When the (11-20) surface of 15R-ZnS (space group R3m) (5.7 Å film) is calculated with PBE+D3, the EA is 3.20 eV. Experimentally, ZnS (cubic, F-43m) has an electron affinity of 3.9 eV (298 K).